Simulation summary

Task: estimate the HSE result for Zr on Si's site next to Zr on Si's site in α-quartz SiO2 in P3221 (in its lowest form at each charge) (remark: depends on the cell's size; not checked against measurements).
Answer: relaxation volume (charge +1, Fermi level at the valence band top) 19.5 Å³ and relaxation volume (charge +1, Fermi level at the conduction band bottom) 36.3 Å³